Simulation summary

With GGA-PBE, we obtain for the (11-20) surface of InBP2 (R3m) (5.5 Å film) a mean distance to the nearest neighbour of 2.087 Å, a distance between the film's outermost nuclei of 4.369 Å and a shortest distance between two atoms of 1.911 Å. With GGA-PBEsol, we obtain for zincblende CuCl(110) (F-43m, cubic) (film 5.6 angstroms in thickness) a mean distance to the nearest neighbour of 2.254 Å, a distance between the film's outermost nuclei of 4.284 Å and a shortest distance between two atoms of 2.233 Å.